When hexafluoroacetylacetone (enol) adsorbed on bare Si(100), with buckled dimers (p(2×2)) (molecular adsorption, coverage 0.85 nm⁻²) is calculated with r2SCAN+rVV10, the total Bader charge summed over the adsorbate atoms, net of nuclear charge is -1.61 e and the adsorbate-induced shift of the vacuum level is 0.03 eV. When the Mo(CH₂CCH₂)/Mo(321) adsorption system is calculated with rev-vdW-DF2, the q_Bader(ads) is -1.12 e, the work function shift on adsorption at 1 adsorbate per 1.11 nm² is -0.27 eV and the highest harmonic vibrational frequency of the adsorbate is 2920 1/cm. We ran r2SCAN+rVV10 on C₂H₂ adsorbate on a distorted, bare cubic TaN(100) slab (molecular adsorption, coverage 0.65 nm⁻²) (remark: the thin slab distorts; the surface is metastable, as it has a lower form; a bond of the surface opens; some Bader basins are ill defined) and found that its total Bader charge summed over the adsorbate atoms, net of nuclear charge is -0.56 e. We ran r2SCAN+rVV10 on MeSH adsorbed on bare Rh(111) (molecular adsorption, coverage 1.01 nm⁻²) (remark: at best metastable, as a reacted form is lower in r2SCAN+rVV10) and found that its total Bader charge summed over the adsorbate atoms, net of nuclear charge is 0.14 e and its work function change upon adsorption is -1.10 eV. We ran r2SCAN+rVV10 on RuO4 adsorbed on amorphous SiO2 with 2.1 OSiMe3 and 2.1 OH per nm² (coverage 0.69 per nm², intact) (remark: distant slab atoms move, so it may depend on the cell's size; one small patch, and a learned potential made the glass; the surface is metastable, as it has a lower form; at best metastable, as a reacted form is lower in r2SCAN+rVV10) and found that its total Bader charge summed over the adsorbate atoms, net of nuclear charge is -0.04 e and its adsorbate-induced shift of the vacuum level is 0.07 eV. When BCl3 adsorbed on bare monoclinic HfO2(-111) (coverage 0.76 per nm², intact) is calculated with r2SCAN+rVV10, the total Bader charge summed over the adsorbate atoms, net of nuclear charge is 0.07 e and the adsorbate-induced shift of the vacuum level is 0.61 eV. When SiH2(NEt2)2 adsorbed on bare AlN(10-10) (coverage 0.59 per nm², intact) is calculated with r2SCAN+rVV10 (remark: partly dissociated, with a bond stretched by over 18%), the total Bader charge summed over the adsorbate atoms, net of nuclear charge is -0.17 e and the adsorbate-induced shift of the vacuum level is -0.74 eV. We ran rev-vdW-DF2 on the CH₃C(O)O/Ru(101̄5) adsorption system and found that its q_Bader(ads) is -0.56 e, its work function shift on adsorption at 1 adsorbate per 1.35 nm² is -0.37 eV and its highest harmonic vibrational frequency of the adsorbate is 3075 1/cm.